1. CaAgCl3 (space group P-31m): SevenNet-0 (machine-learned potential) (remark: doubtful: it relaxed to a cell whose proportions differ from the given one's by over 8%) formation energy -1.71 eV atom⁻¹